Compound & Case & Functional & Remark & Result \\
\hline
polar o-ZrO$_2$ with 3.12% of the cations replaced by Be and 1.56% of the O sites left vacant as compensation & at zero stress, single quasirandom Zr$_{31}$BeO$_{63}$ supercell without domain walls, tensor axes: 1 long axis, 3 along P (P = 0 in fluorite) & r²SCAN+rVV10 & not checked against measurements & piezoelectric constant d33,f of a clamped film (along c) -6.31 pm/V \\
wurtzite AlN alloyed with B at 8.33% of the cation sites & (0001) monodomain film, in-plane biaxial strain 0%, a single quasi-random Al$_{44}$B$_4$N$_{48}$ configuration & r²SCAN+rVV10 & this method missed its lab check & piezoelectric constant d33,f of a clamped film (along its normal) 3.51 pm/V \\
wurtzite ZnO alloyed with Mg at 50% of the cation sites & (0001) monodomain film, in-plane biaxial strain +3%, a single quasi-random Zn$_{24}$Mg$_{24}$O$_{48}$ configuration & GGA-PBEsol & the same calculation in r2SCAN+rVV10 missed its lab check & piezoelectric constant d33,f of a clamped film (along its normal) 27.77 pm/V \\
polar orthorhombic (Pca21) ZrO2 with La on 6.25% of the cation sites and compensating vacancies on 1.56% of the O sites & (001) film at 0% biaxial strain, one quasi-random Zr30La2O63 cell, single domain, axis 1 the long one and 3 along the polarization as counted from fluorite & DFT-LDA & not checked against measurements & piezoelectric constant d33,f of a clamped film (along its normal) -5.29 pm/V \\
polar o-Hf$_{0.5}$Zr$_{0.5}$O$_2$ with 12.5% of the cations replaced by La and 3.12% of the O sites left vacant as compensation & (001)-oriented film, ε = 0% (biaxial), one Hf$_{14}$Zr$_{14}$La$_4$O$_{62}$ special quasirandom structure, monodomain, x1 along the long cell axis, x3 along P referenced to fluorite & r²SCAN & not checked against measurements & piezoelectric constant d33,f of a clamped film (along its normal) -1.46 pm/V \\
wurtzite Al$_{0.67}$Sc$_{0.33}$N alloyed with Ga at 16.7% of the cation sites & (0001) monodomain film, in-plane biaxial strain -1%, a single quasi-random Al$_{24}$Sc$_{16}$Ga$_8$N$_{48}$ configuration & GGA-PBEsol & the same calculation in r2SCAN+rVV10 missed its lab check & piezoelectric constant d33,f of a clamped film (along its normal) 9.08 pm/V \\
polar orthorhombic (Pca21) Hf0.5Zr0.5O2 with Ca on 6.25% of the cation sites and compensating vacancies on 3.12% of the O sites & (111) film at 0% biaxial strain, one quasi-random Hf15Zr15Ca2O62 cell, single domain, axis 1 the long one and 3 along the polarization as counted from fluorite & DFT-LDA & not checked against measurements & piezoelectric constant d33,f of a clamped film (along its normal) -1.04 pm/V \\
polar orthorhombic HfO$_2$ with Ce substituting for 6.25% of the cations & (111)-oriented film, ε = -1% (biaxial), one Hf$_{30}$Ce$_2$O$_{64}$ special quasirandom structure, monodomain, x1 along the long cell axis, x3 along P referenced to fluorite & DFT-LDA & not checked against measurements & piezoelectric constant d33,f of a clamped film (along its normal) -2.23 pm/V \\
polar o-Hf$_{0.5}$Zr$_{0.5}$O$_2$ with 6.25% of the cations replaced by Gd and 1.56% of the O sites left vacant as compensation & (111)-oriented film, ε = 0% (biaxial), one Hf$_{15}$Zr$_{15}$Gd$_2$O$_{63}$ special quasirandom structure, monodomain, x1 along the long cell axis, x3 along P referenced to fluorite & DFT-LDA & not checked against measurements & piezoelectric constant d33,f of a clamped film (along its normal) -1.80 pm/V \\
wurtzite AlN alloyed with In at 16.7% of the cation sites & (0001) monodomain film, in-plane biaxial strain +1%, a single quasi-random Al$_{40}$In$_8$N$_{48}$ configuration & r²SCAN & the same calculation in r2SCAN+rVV10 missed its lab check & piezoelectric constant d33,f of a clamped film (along its normal) 4.47 pm/V \\
wurtzite GaN alloyed with La at 8.33% of the cation sites & (0001) monodomain film, in-plane biaxial strain +2%, a single quasi-random Ga$_{44}$La$_4$N$_{48}$ configuration & r²SCAN & the same calculation in r2SCAN+rVV10 missed its lab check & piezoelectric constant d33,f of a clamped film (along its normal) 3.59 pm/V \\
wurtzite AlN with Hf on 6.25% of the cation sites and compensating vacancies on 2.08% of the cation sites & (0001) film at 0% biaxial strain, one quasi-random Al44Hf3N48 cell, single domain & GGA-PBEsol & the same calculation in r2SCAN+rVV10 missed its lab check & piezoelectric constant d33,f of a clamped film (along its normal) 6.05 pm/V \\
polar o-HfO$_2$ with 6.25% of the cations replaced by Gd and 1.56% of the O sites left vacant as compensation & (001)-oriented film, ε = -1% (biaxial), one Hf$_{30}$Gd$_2$O$_{63}$ special quasirandom structure, monodomain, x1 along the long cell axis, x3 along P referenced to fluorite & r²SCAN+rVV10 & not checked against measurements & piezoelectric constant d33,f of a clamped film (along its normal) -2.96 pm/V \\
wurtzite AlN alloyed with La at 16.7% of the cation sites & (0001) monodomain film, in-plane biaxial strain +3%, a single quasi-random Al$_{40}$La$_8$N$_{48}$ configuration & DFT-LDA & the same calculation in r2SCAN+rVV10 missed its lab check & piezoelectric constant d33,f of a clamped film (along its normal) 7.78 pm/V \\
polar o-HfO$_2$ with 6.25% of the cations replaced by In and 1.56% of the O sites left vacant as compensation & (111)-oriented film, ε = 0% (biaxial), one Hf$_{30}$In$_2$O$_{63}$ special quasirandom structure, monodomain, x1 along the long cell axis, x3 along P referenced to fluorite & GGA-PBEsol & not checked against measurements & piezoelectric constant d33,f of a clamped film (along its normal) -1.66 pm/V \\
(Mg, Si)-codoped w-GaN with Mg on 16.7% and Si on 16.7% of cation sites & (0001) monodomain film, in-plane biaxial strain 0%, a single quasi-random Ga$_{32}$Mg$_8$Si$_8$N$_{48}$ configuration & DFT-LDA & the same calculation in r2SCAN+rVV10 missed its lab check & piezoelectric constant d33,f of a clamped film (along its normal) 2.69 pm/V \\
ZrO$_2$, polar orthorhombic phase (Pca21) & (111)-oriented film, ε = +3% (biaxial), monodomain, x1 along the long cell axis, x3 along P referenced to fluorite & r²SCAN+rVV10 & not checked against measurements & piezoelectric constant d33,f of a clamped film (along its normal) 0.80 pm/V \\
wurtzite Al$_{0.67}$Sc$_{0.33}$N alloyed with Y at 8.33% of the cation sites & (0001) monodomain film, in-plane biaxial strain 0%, a single quasi-random Al$_{28}$Sc$_{16}$Y$_4$N$_{48}$ configuration & GGA-PBEsol & the same calculation in r2SCAN+rVV10 missed its lab check & piezoelectric constant d33,f of a clamped film (along its normal) 16.28 pm/V \\
(Ca, Zr)-codoped w-AlN with Ca on 16.7% and Zr on 16.7% of cation sites & (0001) monodomain film, in-plane biaxial strain -1%, a single quasi-random Al$_{32}$Ca$_8$Zr$_8$N$_{48}$ configuration & DFT-LDA & the same calculation in r2SCAN+rVV10 missed its lab check & piezoelectric constant d33,f of a clamped film (along its normal) 8.06 pm/V \\
(Ca, Ti)-codoped w-GaN with Ca on 8.33% and Ti on 8.33% of cation sites & (0001) monodomain film, in-plane biaxial strain -2%, a single quasi-random Ga$_{40}$Ca$_4$Ti$_4$N$_{48}$ configuration & r²SCAN & the same calculation in r2SCAN+rVV10 missed its lab check & piezoelectric constant d33,f of a clamped film (along its normal) 2.40 pm/V \\
polar o-ZrO$_2$ with 3.12% of the cations replaced by Mg and 1.56% of the O sites left vacant as compensation & (001)-oriented film, ε = -1% (biaxial), one Zr$_{31}$MgO$_{63}$ special quasirandom structure, monodomain, x1 along the long cell axis, x3 along P referenced to fluorite & GGA-PBEsol & not checked against measurements & piezoelectric constant d33,f of a clamped film (along its normal) -2.76 pm/V \\
wz-GaN & (0001) film, equibiaxial in-plane strain +3%, uniformly polarized single domain & r²SCAN+rVV10 & not checked against measurements & piezoelectric constant d33,f of a clamped film (along its normal) 3.33 pm/V \\
wurtzite AlN alloyed with Lu at 8.33% of the cation sites & (0001) monodomain film, in-plane biaxial strain -1%, a single quasi-random Al$_{44}$Lu$_4$N$_{48}$ configuration & r²SCAN & the same calculation in r2SCAN+rVV10 missed its lab check & piezoelectric constant d33,f of a clamped film (along its normal) 4.07 pm/V \\
polar orthorhombic (Pca21) HfO2 with Al on 12.5% of the cation sites and Ta on 12.5% of the cation sites & stress-free, one quasi-random Hf24Al4Ta4O64 cell, single domain, axis 1 the long one and 3 along the polarization as counted from fluorite & r²SCAN+rVV10 & not checked against measurements & piezoelectric constant d33,f of a clamped film (along c) -7.02 pm/V \\